r2SCAN+rVV10 gives the reaction N-H* + MoCl5 → N-MoCl4* + HCl on amorphous Si3N4 with F and NH surface densities of 4.3 and 4.3 nm⁻², respectively (slab cell with a surface area of 1.16 nm²) (remark: its edge-sharing tetrahedra may be unusually reactive; one patch of a glass that a learned potential made; the slab has a lower form) a length of the Mo-N bond created by the reaction, measured in the product of 1.88 Å.